DFT results

Calculations on pyrochlore Nd₂Ir₂O₇ with r²SCAN (remark: 4f moments left out; the magnetic order is undecided) yield a size of the spin polarisation at Fermi level of 59 %.